First-principles data

When [MoO(C₂O₄)(OH)(H₂O)₂] in aqueous solution (distorted octahedral, doublet, ligand bound by 2 carboxyl O; ligand, in any protonation state: oxalate) is calculated with B3LYP-D4/C-PCM with no outer waters, the shortest Mo–O bond distance to the ligand's carboxyl O is 2.018 Å, the greatest interatomic distance between molybdenum and a carboxyl oxygen bonded to it is 2.063 Å, the Mo–O bond length for the oxo ligand is 1.673 Å, the molybdenum–hydroxide bond length is 1.920 Å, the minimum Mo–O(H2O) bond distance is 2.153 Å and the length of the longest molybdenum–water bond is 2.366 Å.